Q: What does MACE-MPA-0 (machine-learned potential) give for the (112̄0) facet of rhombohedral Zr₂CN in R3̄m (thickness t = 6.5 Å)?
A: The surface energy σ is 2.8 J/m^2.

Q: What does DFT (PBE) give for the (101̄0) facet of trigonal Hf₂ZrCN₂ in P3̄m1 (thickness t = 5.6 Å)?
A: The surface energy σ is 2.7 J/m^2.

Q: What does PET-OMat-S (machine-learned potential) give for the (001) surface of CuSe2 in Pa-3 (9.0 Å film)?
A: The surface energy σ is 0.1 J/m^2.

Task: estimate the CHGNet 0.3.0 (machine-learned potential) result for the (110) facet of zinc telluride (thickness t = 8.5 Å).
Answer: surface energy σ 0.1 J/m^2
Experimentally, it has a surface energy of 0.56 J/m² ((110) face, fracture energy, fracture experiments).

Q: What does DFT (PBEsol) give for the (110) facet of cubic tantalum metal in Im3̄m (thickness t = 7.0 Å)?
A: The surface energy σ is 2.6 J/m^2.
In the lab, Ta (bcc, Im-3m) shows a mean surface energy of 2.8 J/m².

Task: estimate the DFT (PBEsol) result for the (100) facet of C11b Zr₂Pd (thickness t = 6.6 Å).
Answer: surface energy σ 2.1 J/m^2

Q: What does PET-MAD-S 1.6 (machine-learned potential) give for the (001) facet of tetragonal MgCuAs in P4/nmm (thickness t = 6.2 Å)?
A: The surface energy σ is 0.7 J/m^2.

Task: estimate the AM05 result for the (112̄0) facet of rhombohedral ordered CdS₀.₈Se₀.₂ in R3m (thickness t = 4.2 Å) (remark: doubtful: it includes the strain energy of another functional's geometry).
Answer: surface energy σ 0.3 J/m^2

Task: estimate the PET-OMAD-S (machine-learned potential) result for the (112̄0) facet of trigonal Sn₃Se₂Te in P3̄m1 (thickness t = 8.7 Å).
Answer: surface energy σ 0.3 J/m^2

Q: What does DFT (PBEsol) give for the (100) facet of tetragonal ordered Mg₀.₅Zn₀.₅F₂ in P4̄2₁m (thickness t = 7.1 Å)?
A: The surface energy σ is 0.8 J/m^2.

Q: What does DFT-LDA give for the (100) facet of C54 titanium disilicide (thickness t = 4.8 Å)?
A: The surface energy σ is 2.3 J/m^2.

Q: What does DFT (PBE) give for the (100) facet of monoclinic TaAsP in C2/m (thickness t = 12.1 Å)?
A: The surface energy σ is 1.5 J/m^2.